CH2(ads) on Rh(111) with an initial EtCp coverage of 1.9 per nm², slab cell with a surface area of 1.57 nm²
functional: r²SCAN+rVV10//rev-vdW-DF2
remark: the same calculation in rev-vdW-DF2 missed its lab check on clean surfaces; the slab's lower magnetic state isn't used; the clean surface's cell may differ in width
coverage-induced change in adsorption energy from the clean surface (positive if weaker): 0.25 eV

adsorbed CH3CH2OH on the ruthenium (0001) surface already bearing 1.9 methylcyclopentadienyl groups per square nanometer, slab cell with a surface area of 1.59 nm²
functional: r²SCAN+rVV10//rev-vdW-DF2
remark: the same calculation in rev-vdW-DF2 missed its lab check on clean surfaces; the clean surface's cell may differ in width
coverage-induced change in adsorption energy from the clean surface (positive if weaker): 0.11 eV